Computed values

According to band alignment in G0W0 (on r2SCAN's bands), the (001) face of ordered SrNdGa₀.₇₅Al₀.₂₅O₄ [C2] (against: CdTe) (remark: 4f levels left out) has an electron injection barrier from CdTe (G0W0) of 4.67 eV, a G0W0 valence band offset (hole barrier) from CdTe of -0.52 eV and a limiting energy barrier from CdTe calculated with one-shot GW of -0.52 eV.